{"formula": "sapphire (Al2O3)", "case": "Si-on-Al substitution paired with an Al vacancy (Si_{Al}–V_{Al}), charge -1, spin 1/2, about C1 symmetry, nucleus: Al with 6 O at 1.86 to 1.94 Å, 1.89 Å from the atom with the most spin", "xc": "r²SCAN on HSE06 geometries", "²⁷Al quadrupolar coupling constant [MHz]": -3.28, "local spin population from Voronoi analysis [electrons]": -0.006}
{"formula": "divacancy formed by removing two adjacent O atoms from the same plane of a free-standing SnO monolayer", "xc": "r²SCAN+rVV10", "remark": "an unsure charge correction; such values missed their lab check", "transition level ε(+2/+1) measured from the VBM [eV]": 0.77, "transition level ε(+2/+1) measured down from the CBM [eV]": 2.65, "ε(+2/+1) − E_vac [eV]": -5.08}
{"formula": "a shorted capacitor of polar (Pca21) HfO2 (001) between Pd(111) electrodes", "case": "8 cation planes thick, fcc Pd strained to fit the film, abrupt single-domain model, polarization counted from cubic fluorite", "xc": "PBEsol with a finer k-mesh on r²SCAN+rVV10 geometries", "remark": "the same calculation in r2SCAN+rVV10 missed its lab check; the electrode is strained by up to 5.3%; an electrode reconstructed; includes any change in the interface's bonding", "electron barrier change ΔΦn upon polarization switching (away from the electrode minus toward it) [eV]": -0.37}
{"formula": "Si(110) surface with all other sites capped by H", "case": "band of the bend of GeH bonded to Ge and two Si (2 modes per cell) at the reacting site before the step Cl* + H* → HCl(g) (at two bonded surface atoms (Ge-Cl and Ge-H)), lateral cell size 1.3 nm²", "xc": "r²SCAN+rVV10", "intensity-weighted band centre (harmonic) [cm-1]": 575, "harmonic frequency ω of the deuterated analog (D for H) [cm-1]": 412}